DFT results

crystal & symmetry & case & theory & calculated band gap [eV] \\
\hline
(010) orthorhombic HfTiNbN$_3$ surface & Imm2, No. 44 & film thickness 8.7 Å & GGA-PBEsol & 0.00 \\
hexagonal ZrSiC$_2$ & P6$_3$mc, No. 186 & - & GGA-PBEsol & 0.65 \\